DFT results

Task: estimate the r2SCAN on HSE06 geometries result for B on C's site next to Si on C's site in C (Fd-3m) (charge 0, spin 1/2, about C3v symmetry, nucleus: C with 4 C at 1.53 to 1.54 Å, 4.8 Å from the atom with the most spin, mean of 3 alike) (remark: in a test radical the isotropic part was over 25% off the all-electron value).
Answer: isotropic ¹³C hyperfine coupling constant 3.77 MHz and dipolar ¹³C hyperfine coupling constant T (A∥ = a_iso + 2T) 1.12 MHz

Q: What does PBEsol on HSE06 geometries give for the Cd_Si defect in 4H-SiC (4H polytype, charge +1, spin 3/2, on the hexagonal site of Si, about C3v symmetry, nucleus: C with 4 Si at 1.88 to 1.89 Å, 2.88 Å from the atom with the most spin, mean of 3 alike, the lower in isotropic coupling's size of 2 such)?
A: The isotropic ¹³C hyperfine coupling constant is 2.43 MHz, the dipolar ¹³C hyperfine coupling constant T (A∥ = a_iso + 2T) is 1.60 MHz and the atomic spin population (Voronoi partitioning) is 0.048 electrons.